Simulation summary

* PbB2O3F2 (No. 157): DFT (r2SCAN) electronic part of the relative permittivity (εel) 3.24, ionic part of the relative permittivity 9.42, index of refraction (n) 1.80, double refraction 0.007, reflectivity below the band gap 0.082, electronic polarisability 8.55 Å³ per formula unit
* BaSr3Sn2 (Pmc21): DFT (r2SCAN) electronic part of the relative permittivity (εel) 13.9, ionic part of the relative permittivity 11.8, index of refraction (n) 3.73, double refraction 0.143, reflectivity below the band gap 0.333, electronic polarisability 46.5 Å³ per formula unit
* Ag2CuAlO4 (No. 10): r2SCAN and HSE06 electronic part of the relative permittivity (εel) 7.51, ionic part of the relative permittivity 3.85, index of refraction (n) 2.74, double refraction 0.321, reflectivity below the band gap 0.217, electronic polarisability 14.8 Å³ per formula unit
* Ba3ZnTiWO9 (No. 186): DFT (r2SCAN) electronic part of the relative permittivity (εel) 4.36, ionic part of the relative permittivity 20.0, index of refraction (n) 2.09, double refraction 0.025, reflectivity below the band gap 0.124, electronic polarisability 26.2 Å³ per formula unit
* MnTa2O6 (P42/mnm): r2SCAN+U and HSE06 electronic part of the relative permittivity (εel) 4.80, ionic part of the relative permittivity 30.2, index of refraction (n) 2.19, double refraction 0.044, reflectivity below the band gap 0.139, electronic polarisability 14.2 Å³ per formula unit; vs observed: MnTa2O6 (manganotantalite, Pbcn): size of the birefringence = 0.15 (single crystal, at 589 nm)
* BiCdO2Cl (P21/m): r2SCAN and r2SCAN+rVV10 electronic part of the relative permittivity (εel) 4.46, ionic part of the relative permittivity 10.3, index of refraction (n) 2.11, double refraction 0.117, reflectivity below the band gap 0.128, electronic polarisability 11.8 Å³ per formula unit
* La2ZnCrO6 (No. 2): r2SCAN+U and HSE06 electronic part of the relative permittivity (εel) 5.17, ionic part of the relative permittivity 31.0, index of refraction (n) 2.27, double refraction 0.116, reflectivity below the band gap 0.152, electronic polarisability 16.6 Å³ per formula unit
* Ca6Co3ScO12 (No. 5): r2SCAN+U and HSE06 electronic part of the relative permittivity (εel) 4.37, index of refraction (n) 2.09, double refraction 0.268, reflectivity below the band gap 0.124, electronic polarisability 31.5 Å³ per formula unit, wavenumber of the highest-lying longitudinal polar phonon 678 1/cm
* Nb3Sb3O13 (Cm): hybrid DFT (HSE06) electronic part of the relative permittivity (εel) 4.25, index of refraction (n) 2.06, double refraction 0.183, reflectivity below the band gap 0.120, electronic polarisability 36.6 Å³ per formula unit
* Y3Si6N11 (No. 100): DFT (r2SCAN) electronic part of the relative permittivity (εel) 4.83, ionic part of the relative permittivity 8.84, index of refraction (n) 2.20, double refraction 0.047, reflectivity below the band gap 0.140, electronic polarisability 31.8 Å³ per formula unit
* MgSc2O4 (No. 227): hybrid DFT (HSE06) electronic part of the relative permittivity (εel) 3.46, index of refraction (n) 1.86, double refraction 0.000, reflectivity below the band gap 0.091, electronic polarisability 9.00 Å³ per formula unit
* Na2ZnB6O11 (No. 15): DFT (r2SCAN) electronic part of the relative permittivity (εel) 2.49, ionic part of the relative permittivity 4.18, index of refraction (n) 1.58, double refraction 0.088, reflectivity below the band gap 0.050, electronic polarisability 16.6 Å³ per formula unit
* CuCo2(AsO4)2 (No. 2): r2SCAN+U and HSE06 electronic part of the relative permittivity (εel) 3.46, ionic part of the relative permittivity 3.88, index of refraction (n) 1.86, double refraction 0.115, reflectivity below the band gap 0.090, electronic polarisability 16.8 Å³ per formula unit
* Nd3AgSiS7 (No. 173): hybrid DFT (HSE06) electronic part of the relative permittivity (εel) 6.42, index of refraction (n) 2.53, double refraction 0.024, reflectivity below the band gap 0.188, electronic polarisability 40.9 Å³ per formula unit
* orthorhombic AgSCN (No. 58): hybrid DFT (HSE06) electronic part of the relative permittivity (εel) 3.46, index of refraction (n) 1.86, double refraction 0.228, reflectivity below the band gap 0.090, electronic polarisability 8.70 Å³ per formula unit
* Sr3Fe3NbSi2O14 (P321): r2SCAN+U and HSE06 electronic part of the relative permittivity (εel) 3.57, index of refraction (n) 1.89, double refraction 0.098, reflectivity below the band gap 0.095, electronic polarisability 34.0 Å³ per formula unit, wavenumber of the highest-lying longitudinal polar phonon 1016 1/cm
* CdAl4Sb4S (R3m): r2SCAN and r2SCAN+rVV10 electronic part of the relative permittivity (εel) 9.19, ionic part of the relative permittivity 2.13, index of refraction (n) 3.03, double refraction 0.010, reflectivity below the band gap 0.254, electronic polarisability 49.5 Å³ per formula unit
* Zn4B6O13 (No. 217): hybrid DFT (HSE06) electronic part of the relative permittivity (εel) 2.99, index of refraction (n) 1.73, double refraction 0.000, reflectivity below the band gap 0.071, electronic polarisability 19.8 Å³ per formula unit; vs observed: refractive index = 1.7464 (at 589 nm)
* CaMg2Al2N4 (No. 8): hybrid DFT (HSE06) electronic part of the relative permittivity (εel) 4.59, index of refraction (n) 2.14, double refraction 0.052, reflectivity below the band gap 0.132, electronic polarisability 14.0 Å³ per formula unit
* Na3Sr3GaP4 (No. 186): hybrid DFT (HSE06) electronic part of the relative permittivity (εel) 6.45, index of refraction (n) 2.54, double refraction 0.102, reflectivity below the band gap 0.189, electronic polarisability 42.7 Å³ per formula unit
* K2ZnP4O12 (Cc): hybrid DFT (HSE06) electronic part of the relative permittivity (εel) 2.39, index of refraction (n) 1.55, double refraction 0.010, reflectivity below the band gap 0.046, electronic polarisability 19.6 Å³ per formula unit
* Sr2NH (No. 166): DFT (r2SCAN) electronic part of the relative permittivity (εel) 5.04, ionic part of the relative permittivity 13.2, index of refraction (n) 2.24, double refraction 0.062, reflectivity below the band gap 0.147, electronic polarisability 10.8 Å³ per formula unit
* monoclinic La2SiO5: hybrid DFT (HSE06) electronic part of the relative permittivity (εel) 3.43, index of refraction (n) 1.85, double refraction 0.039, reflectivity below the band gap 0.089, electronic polarisability 12.5 Å³ per formula unit; vs observed: refractive index = 1.855 (at 589 nm, middle principal value)
* LaZrF7 (No. 4): hybrid DFT (HSE06) electronic part of the relative permittivity (εel) 2.13, index of refraction (n) 1.46, double refraction 0.009, reflectivity below the band gap 0.035, electronic polarisability 10.2 Å³ per formula unit